Computed values

Task: estimate the HSE12 result for Ti<sub>5</sub>N (space group C2/c, #15).
Answer: computed bandgap 0.0 eV